First-principles data

[EAM (force field)] FeCo2Pd (P4mm): volume = 12.3 Å³ per atom
[HSE06@PBE] Ga2AlLi3S3Se3 (Cm), (010)-oriented surface, 5.5 Å film: electron affinity = 3.08 eV
[DFT (LDA)] Ge2PBr (Pmn2_1), freestanding sheet, 1 layer (remark: doubtful: it includes the strain energy of another functional's geometry): energy of formation = -0.26 eV per atom
[DFT-r2SCAN] AlGaAs2 (Cm), (010) surface, 6.0 Å film (remark: doubtful: it includes the strain energy of another functional's geometry): surface energy = 0.75 J/m²
[r2SCAN+D3(BJ)] TiPt2S2Se4 (Cm): calculated smallest direct gap = 0.753 eV
[HSE06@PBE] ordered Ge0.5Si0.5O2 (Cmmm), (100)-oriented surface, 15.2 Å film: ionization potential = 9.35 eV
[DFT-PBEsol] VC (Immm): calculated band gap = 0.00 eV [measured: VC (NaCl type, Fm-3m): band gap 0 eV (a metal, no gap)]
[DFT-PBE] Zn2CdS3 (I-4m2), (100)-oriented surface, 3.9 Å film: calculated smallest direct gap = 2.351 eV
[DFT-PBE] ordered BeSi0.5Ge0.5As2 (I-4), Al atom occupying a Si lattice site, 1 in 5: lattice constant a = 5.417 Å, lattice constant c = 10.86 Å, mean distance from the doped site to its 4 nearest neighbours = 2.455 Å, change in volume per atom = 0.394 %
[DFT-PBE] TaAlBa2O6 (P4/mmm), neutral vacant Ta site, 40-atom cell: mean outward shift of the defect site's first shell of neighbours = 0.231 Å, largest shift of a host atom = 0.487 Å
[CHGNet 0.3.0 (machine-learned potential)] alpha-Ti, (10-10)-oriented surface, 10.1 Å film: surface energy = 0.63 J/m² [measured: Ti (P63/mmc): mean surface energy 1.7 J/m²]
[r2SCAN+rVV10] MgSiN2 (R-3m), (11-20) surface, 5.7 Å film: ionization potential = 4.88 eV